Within r2SCAN+rVV10, the band of the rock of NH2 bonded to Si (mixed with the antisymmetric Si-N stretch of NH bonded to two Si; the 3rd highest in wavenumber of 3 such; one mode per cell) at the reacting site before the step N-H* + N-Hf(NH2)3* → (N)2Hf(NH2)2* + NH3 (earlier: HfCl4 binds at N-H and loses Cl as HCl, then NH3 replaces the grafted group's Cl with NH2, releasing HCl (three times)) on β-Si3N4(0001) with 6.0 NH2/nm² and 6.0 NH/nm² (computational cell 1.5 nm² in area) (remark: less sure, as it couples to atoms that were held) is found to have a contribution of the assigned motion to the band of 61 %. Within r2SCAN+rVV10, the band of the bend of CH bonded to two C and Hf (mixed with the C-C stretch of CH bonded to two C and Hf; antisymmetric deformation of CH3 bonded to N; the highest in wavenumber of 6 such; 2 modes per cell) at the reacting site after the step HfCp(NMe2)3 → Hf(C5H5)(NMe2)2* + NMe2* on bare Si(100), with buckled dimers (p(2×2)) (1.2 nm² cell) (remark: the product may have lower forms) is found to have a contribution of the assigned motion to the band of 53 %. The band of the bend of OH bonded to Hf (the higher in wavenumber of 2 such; one mode per cell) at the reacting site after the step Hf-O-H* + SiMe3(NMe2) → Hf-O-SiMe3* + HNMe2 (earlier: HfCl4 binds at O-H and loses Cl as HCl, then H2O replaces the grafted group's Cl with OH, releasing HCl (three times)) on α-cristobalite SiO2(101) with 4.9 single silanols per nm² (1.6 nm² cell) was studied in r2SCAN+rVV10 (remark: the product may have lower forms; less sure, as it couples to atoms that were held), where its contribution of the assigned motion to the band equals 75 %. Within r2SCAN+rVV10, the band of the bend of CH bonded to two C and Ru (mixed with the skeletal bend at CH bonded to two C and Ru; the 6th highest in wavenumber of 6 such; 5 modes per cell) at the reacting site after the step RuCp2 → Ru(C5H5)* + C5H5* on Ir(111) with fcc-site O at one-quarter-monolayer coverage in a (2×2) arrangement (computational cell 1.0 nm² in area) (remark: the product may have lower forms) is found to have a contribution of the assigned motion to the band of 70 %. Within r2SCAN+rVV10, the band of the rock of CH3 bonded to Al (mixed with the Al-C stretch of CH3 bonded to Al; the higher in wavenumber of 2 such; one mode per cell) at the reacting site after the step AlMe3 → AlMe2* + Me* on adsorbate-free Ru(0001) (computational cell 1.0 nm² in area) (remark: the product may have lower forms) is found to have a contribution of the assigned motion to the band of 52 %.